{"formula": "tetragonal MgPd5Te", "sg": "P4/mmm", "xc": "DFT-r2SCAN", "phonon resistivity ρph perpendicular to c at T = 300 K [μΩ cm]": 26.10, "c-axis resistivity due to electron-phonon scattering at 300 K [μΩ cm]": 16.44, "electron-phonon coupling strength λ": 0.241, "electronic mean free path ℓ at 300 K [nm]": 13.57}
{"formula": "rhombohedral TiSi3C4", "sg": "R3m", "xc": "DFT-PBEsol", "elastic modulus C13 [GPa]": 84.06, "elastic modulus C33 [GPa]": 454.4, "elastic modulus C44 [GPa]": 31.90, "VRH Poisson's ratio": 0.318}
{"formula": "C2H6Zn", "sg": "P21/c", "case": "at 2 GPa", "xc": "rVV10", "average volume per atom [Å3/atom]": 8}
{"formula": "monoclinic In4Al3P6Sb", "sg": "Cm", "case": "strained +4.5% in shear between [001] and [010]", "xc": "evGW@r2SCAN", "calculated min. direct gap [eV]": 1.971}
{"formula": "orthorhombic LaYRhCu", "sg": "Amm2", "xc": "DFT-PBEsol", "E_f [eV per atom]": -0.5}
{"formula": "YZr3Al8", "sg": "R3m", "xc": "r2SCAN+SOC", "density of states N(E) averaged over approximately EF ± 0.4 eV [states/eV per atom]": 0.367}
{"formula": "Sr2AlO3H", "sg": "I4mm", "xc": "DFT-r2SCAN", "lattice parameter a [Å]": 3.754, "cell length c [Å]": 12.84, "ρ [g/cm³]": 4.611, "mean nearest-neighbour (NN) spacing [Å]": 2.128, "minimum first-shell coordination distance d_min of Sr [Å]": 2.488, "distance from strontium to the furthest atom in its first coordination sphere [Å]": 2.686}
{"formula": "Ga5AlNP5", "sg": "Cm", "xc": "GFN1-xTB (tight binding)", "average volume per atom [Å3/atom]": 21}
{"formula": "cubic GaSb", "sg": "Pa-3", "xc": "optB88-vdW", "density of states N(E) averaged over approximately EF ± 0.4 eV [states/eV per atom]": 0.200}
{"formula": "orthorhombic CdZnSSe", "sg": "Pmm2", "xc": "optPBE-vdW", "average volume per atom [Å3/atom]": 25}
{"formula": "orthorhombic GaAl3P2As2", "sg": "Pmm2", "case": "P = 3 GPa", "xc": "DFT-HSE06", "calculated min. direct gap [eV]": 2.064}
{"formula": "tetragonal Sc2PSe", "sg": "P4/mmm", "xc": "TPSS", "E_f [eV per atom]": -1.7}